We ran r2SCAN+rVV10 on rutile TiO2 with 4 Sb for Ti and 1 Ti vacancy in 12 formula units (lowest arrangement found, stress-free, space group Pmm2) (remark: not checked against measurements; the rutile cell can't hold a distortion that may lower it) and found that its VBM O fraction is 0.98, its Ti-projected weight of the conduction band edge is 0.73, its O-projected weight of the conduction band edge is 0.16 and its Sb-projected weight of the conduction band edge is 0.11.